Simulation summary

Al4W (No. 8), temp. 300 K by r2SCAN (remark: metallic, and in good metals electrons carry most of the heat; the lattice part leaves out scattering by electrons, so may be too high) → phononic part of the thermal conductivity 4.6 W/mK, isotopically pure lattice thermal conductivity 4.7 W/mK, phonon thermal conductivity for a grain size of 100 nm 3.3 W/mK, lattice component of thermal diffusivity 2.0 mm²/s, C_V 2.30 MJ/(m³ K), heat-capacity-weighted anharmonic phonon linewidth as a percentage of frequency 1.6
GaS (R3m) by r²SCAN and r²SCAN+rVV10 (remark: signs depend on the cell's orientation) → electrooptic constant r22 -1.85 pm/V, electrooptic constant r33 0.33 pm/V, electrooptic constant r51 0.13 pm/V, electrooptic constant r13 0.10 pm/V
SnCuYS3 (No. 11) by r2SCAN → ion-clamped dielectric constant 8.10, ionic dielectric constant 12.6, refractive index 2.85, linear birefringence 0.094, optical reflectivity at photon energies below E_g 0.230, optical polarizability 22.2 Å³ per formula unit
luzonite-type Ga3InN4, electrons by r²SCAN + spin-orbit coupling → maximum PF/τ at 300 K 1.4 ×10¹⁰ W/(m K² s), maximum PF/τ at 600 K 4.0 ×10¹⁰ W/(m K² s), maximum PF/τ at 900 K 7.2 ×10¹⁰ W/(m K² s)